Simulation summary

## Pd8Zr33N30 (R32)
r2SCAN results
crystallographic density Dx: 7.80 g/cm^3
E_compound − E_competing phases: 75 meV per atom
energy of cohesion: 6.83 eV per atom
total density of states (TDOS) at EF: 0.32 per eV per atom

## Ca5Zn7Mo6O30 (P1)
r2SCAN results
cell volume per atom: 12.8 Å³ per atom

## CdSe2 (No. 58)
r2SCAN+rVV10 results
crystallographic density Dx: 5.97 g/cm^3
E_compound − E_competing phases: 58 meV per atom
energy of cohesion: 2.67 eV per atom

## Pb2HfO6 (No. 136)
r2SCAN+rVV10 results
crystallographic density Dx: 9.46 g/cm^3
E_compound − E_competing phases: 44 meV per atom
energy of cohesion: 5.26 eV per atom